[r²SCAN+rVV10 shifted to the HSE06 gap] monoclinic C6H5O3N [P2_1/m]: long-wavelength index of refraction = 1.81, electronic dielectric constant = 3.26, index of refraction at 589 nm = 1.87, birefringence in the long-wavelength limit = 0.521, Δn at 589 nm = 0.603, Abbe value = 16
[r²SCAN] monoclinic Na3Mg2SbO6 [C2/m]: electric field gradient V_zz at Mg = 0.80 ×10²¹ V/m², EFG asymmetry parameter η at the Mg site = 0.04, Mg NQCC (absolute value) = 3.86 MHz, highest zero-field quadrupole resonance frequency of the Mg nuclei = 1.16 MHz, electric field gradient V_zz at Sb = 2.96 ×10²¹ V/m², EFG asymmetry parameter η at the Sb site = 0.35